Within r²SCAN's bands fitted to HSE06's (with spin-orbit coupling), ScWB4 (Cmmm) (temperature: 600, bands: hse06, doping: 20) is found to have a bandgap of the input band structure (HSE06 with spin-orbit coupling, negative if the bands overlap) of -0.23 eV.
Within r²SCAN, A15 Ta<sub>3</sub>Ge (#223) is found to have a bulk modulus of 201 GPa.
the BaGeSe<sub>2</sub>(010) surface (#9) was studied in r²SCAN+rVV10, where its ionization potential (IP) equals 3.88 eV.
BaGeO<sub>7</sub>Te<sub>2</sub> (#5) was studied in r²SCAN+rVV10, where its net magnetic moment μ equals 0.00 Bohr magnetons per atom.